Computed values

With PBE, we obtain for Sn2CaPbO6 [No. 121] a ΔE_f of -1.78 eV per atom.
Calculations on Ru2PtMn3Sb3 [No. 156] with LDA (remark: doubtful: it includes the strain energy of another functional's geometry) yield a ΔE_f of 0.14 eV per atom.